Calculations on an O atom (bonded to 3 Ga and 1 Zn; 3.69 Å from the defect) at interstitial H (charge -1; as H on metal; nearest metals Zn at 1.6 Å, Zn at 1.7 Å, In at 3.2 Å, In at 3.4 Å and Zn at 3.4 Å) in a-InGaZnO4 at a low density of 5.53 g/cm³ with DFT (r2SCAN) (remark: such values missed their lab check; a learned potential made the glass; usually not the lowest form at this charge) yield a ¹⁷O QCC (C_Q) of 3.88 MHz and a ηQ of 0.75.
Calculations on the reaction C-H* + RuO4 → C-(RuO4·H)* at a full inhibitor layer of butyl(dimethylamino)dimethylsilane (bound by SiMe2(nBu)(NMe2) + H* → SiC6H15* + C2H7N; 0.7 per nm²) on methylated a-SiO2 representing SiOCH, with surface densities of 2.8 nm⁻² for Si-CH3 and 1.4 nm⁻² for OH (lateral cell area 1.45 nm², under 10 Pa of gas) with transition-state theory on rev-vdW-DF2//r2SCAN+rVV10 (remark: not checked against measurements; one patch of a glass that a learned potential made; the slab may have a lower form; with estimated vibrations) yield a log10(k/s⁻¹) from the adsorbed state at 250 °C of 0.9.